Crystal; Space group; Functional; Remark; Result
orthorhombic AlGa₂NAs₂; #44; HSE06; -; "calculated Eg (direct) 0.315 eV; hole effective mass (harmonic mean over directions) 0.134 mₑ"
hexagonal CaCuP; #194; MACE-MPA-0 (machine-learned potential); -; average volume per atom 18.5 Å^3/atom
monoclinic AgInSSe; #9; HSE06; -; "a-axis lattice constant 8.539 Å; lattice parameter b 8.548 Å; c lattice constant 7.167 Å; mass density 5.234 g/cm3; mean nearest-neighbour (NN) spacing 2.530 Å; conventional-cell β 126.0 °"
Ca2Al2Se5; Ima2; GGA-PBEsol; doubtful; static dielectric constant κ 15.8